[RPBE] diffusion of the interstitial Cu along the Σ5 (001) twist grain boundary in rock-salt TiN (remark: not checked against measurements): defect segregation energy with respect to bulk TiN (negative = bound) = -6.81 eV